Simulation summary

Boltzmann equation in r2SCAN run on AgSeO4 (space group C2/c) finished: coherence fraction κ_C/(κ_P + κ_C) at 300 K from r2SCAN BTE calculations = 9.22 %, mode-averaged phonon linewidth normalized by frequency at 300 K with the r2SCAN meta-GGA = 3.6 %
phonons at Γ and the response to a field (r2SCAN) run on BaMg2P2 (space group P-3m1, no. 164) finished: total (electronic + ionic) dielectric constant passed to AMSET = 14.2, effective polar phonon frequency in energy units = 34 meV
HSE06 run on aluminum antimonide, temperature: 300 finished: κ_L along c at 300 K (HSE06, phonon BTE) = 60.61 W/mK; vs lab value: thermal conductivity 0.56 W/(cm K) (zincblende, polycrystal, 300 K, large grain)
r2SCAN run on Ca2SnGeN4 (space group I-42m) finished: elastic shear modulus = 22 GPa, Young's modulus E = 62 GPa
Boltzmann equation in r2SCAN+U, with K's mass set to 137.3 run on KNiAsO4 (space group R-3, no. 148), temperature: 300, mass of: K, mass: 137.3 (remark: without scattering by spins) finished: κ_ph along b (300 K, Peierls–Boltzmann equation, r²SCAN+U, mass substitution on one element) = 3.22 W/mK, lattice thermal conductivity along the c axis at 300 K (BTE, r2SCAN+U, one element's mass altered) = 2.18 W/mK
Boltzmann equation in PBEsol run on chalcopyrite MgSnAs2 (space group I-42d), temperature: 300 finished: PBEsol-BTE ⟨κ_lat⟩ at 300 K = 8.83 W/mK, PBEsol Boltzmann-transport lattice thermal conductivity κ_l along the lowest-κ direction at 300 K = 8.60 W/mK, κ_L,max/κ_L,min at 300 K from the PBEsol phonon BTE = 1.08, mean frequency-normalised phonon broadening at 300 K from Boltzmann transport with the PBEsol functional = 1.05 %, κ_C/(κ_P + κ_C) at T = 300 K (PBEsol phonon BTE) = 1.36 %
LDA run on SrN2 (space group I4/mmm) finished: net spin moment = 0.0 μB/atom
Boltzmann equation in PET-MAD, on a structure that the potential relaxed and DFT didn't run on Ge3SiO8 (space group Cmmm), temperature: 300 finished: MLIP-BTE fraction of phonon thermal conductivity arising from intermode tunneling at 300 K = 1.31 %, 4-phonon scattering normalised by total scattering for heat-transporting modes at 300 K (phonon Boltzmann equation, MLFF) = 2.0 %, thermal-conductivity-weighted median phonon mean free path at 300 K from the BTE with a machine-learning interatomic potential = 67.3 nm, aa component of the lattice thermal conductivity tensor at 300 K (phonon Boltzmann equation, ML interatomic potential) = 35.27 W/mK, b-axis lattice thermal conductivity at 300 K (machine-learned interatomic potential, phonon BTE) = 33.29 W/mK, phonon thermal conductivity along the c axis at 300 K from the BTE with an ML potential = 48.88 W/mK
r2SCAN+U run on MnGaSbO5 (space group Pbam, no. 55), (1 0 0) slab finished: surface formation energy = 0.6 J m⁻²
r2SCAN run on Sc3As2Se (space group Immm), (105) surface finished: surface formation energy = 0.8 J m⁻²
r2SCAN+rVV10 run on Cd3TeSe2 (space group P3m1, no. 156), (11-20) slab finished: surface formation energy = 0.4 J m⁻²
r2SCAN run on gadolinium tungstate (space group C2/c, no. 15) finished: D_calc = 7.45 g/cm^3, signed distance to the hull of all other phases (positive above) = -14 meV/atom, atomization energy per atom = 6.72 eV atom⁻¹; vs lab value: density 7470 kg/m³